DFT results

In2AlAsSb2 in P3m1, +3% biaxial strain in the (0001) plane
functional: PET-OMat-S (machine-learned potential)
remark: without LO-TO splitting
highest Γ-point phonon frequency: 293 cm-1

cubic Ba2 Ir1 O6 Sr1 in Fm-3m, No. 225
functional: GGA-PBEsol
remark: not the ground state; doubtful
net spin moment: 0.0 μB/atom

hexagonal O2 Si1 in P6222, No. 180
functional: revPBE
remark: doubtful: it includes the strain energy of another functional's geometry
E_f: -2.7 eV per atom
experiment: O2 Si1 (alpha quartz, P3121): formation enthalpy = -910.7 kJ/mol (single crystal, 298.15 K)

SnSSe in R3m
functional: PBE+D3(BJ)
E_f: -0.2 eV per atom